Simulation summary

compound  symmetry  case  method  remark  result
Ga3AlAsSb3  P3m1  -1% uniaxial strain along [11-20]  DFT-r2SCAN  without LO-TO splitting  highest zone-center phonon 332 cm-1
Ti4RhAu3  I4/mmm  -  optPBE-vdW  -  volume 16 Å³/atom
ordered AlAs0.5Sb0.5  Pmn21  at a pressure of 6 GPa  DFT-PBEsol  without LO-TO splitting  highest zone-center phonon 391 cm-1
ZrSe2I2  C2/m  -  DSH  -  computed band gap 2.5 eV
ordered AgInZrTe2.5Se0.5  Pm  -  DFT (LDA)  doubtful: it includes the strain energy of another functional's geometry  formation energy -0.5 eV/atom
Zn3Al  I4/mmm  -  DFT-PBEsol  -  lowest optical phonon at the zone centre (negative if imaginary) 113.0 cm⁻¹; resistivity from phonons at 300 K (in the basal plane) 4.101 μΩ cm; resistivity from phonons at 300 K (along c) 4.401 μΩ cm; electron-phonon coupling constant λ 0.491; electrons' mean free path at 300 K 14.33 nm
ordered LiInTe0.5Se1.5  C2  -  MACE-MPA-0 (machine-learned potential)  -  formation energy -0.8 eV/atom
Nb2Ga  P-62m  -  DFT-PBEsol  -  formation energy -0.2 eV/atom